First-principles data

rev-vdW-DF2//r²SCAN+rVV10 run on otherwise clean 1 ML Ge/Si(001)-(2×1), reaction SiHCl* → SiCl* + H* (decomposition of an adsorbed fragment; the group's H moves to a surface Ge atom that is bonded to its site) bridging neighbouring atoms of two dimers in one row (Ge and Ge), 2.36 nm² cell (remark: r2SCAN+rVV10 missed its lab check on barriers; the reference surface relaxed to a lower form) finished: ΔE‡ = 0.90 eV
HSE06-D3(BJ)//r²SCAN+rVV10 with a ωB97M-V cluster correction run on mixed OH- and H-terminated Ge(100)-(2×1), one of each on every dimer, OH all on one side of the dimer row, reaction O-H* + TiCl4 → O-TiCl3* + HCl (first ligand exchange), 1.28 nm² cell (remark: r2SCAN+rVV10 missed its lab check on barriers) finished: energy barrier measured from the adsorbed state = 0.81 eV, relative energy of the transition state (zero = separated reactants) = -0.52 eV, reverse barrier from the adsorbed products = 0.50 eV, max(Ej − Ei) over all states i and later states j of the reaction path, including the desorbed state = 0.81 eV
HSE06-D3(BJ)//r²SCAN+rVV10 run on am-SiO2 with 4.1 F per nm² of surface, ligand transfer F* + GaCl3 → Cl* + GaFCl2, which hands Cl to a top Si atom (originally bonded to 3 O and 1 F), 1.45 nm² cell (remark: r2SCAN+rVV10 missed its lab check on barriers; one patch of a glass that a learned potential made; the surface is metastable, as it has a lower form) finished: energy barrier from the adsorbed state = 1.28 eV, apparent activation barrier relative to the separated reactants = 0.54 eV, reverse barrier from the adsorbed products = 0.61 eV, largest cumulative energy rise from any state to a later one on the reaction and desorption pathway = 1.64 eV
rev-vdW-DF2//r²SCAN+rVV10 run on Si(100)-(2×1), with one F on each dimer atom, etch step (*Si)2(*SiF)SnF + HF(g) → (*Si)2SnF2 + *SiHF (HF breaking the Sn-Si dimer bond; Sn in place of the reacting Si atom), 1.18 nm² cell (remark: r2SCAN+rVV10 missed its lab check on barriers) finished: activation energy Ea with respect to the adsorbed reactant state = 1.36 eV
rev-vdW-DF2//r²SCAN+rVV10 run on β-Si3N4(0001) with NH2 and NH coverages of 6.0 and 6.0 nm⁻², etch step (*N)SnF3 + HF(g) → *NH + SnF4(g) (HF breaking the last Sn-N back bond; once the site has reacted with 2 HF; Sn in place of the reacting Si atom; the site also has a dative bond to *NH; the site also has a dative bond to *NH2), 1.50 nm² cell (remark: r2SCAN+rVV10 missed its lab check on barriers) finished: activation energy Ea with respect to the adsorbed reactant state = 1.29 eV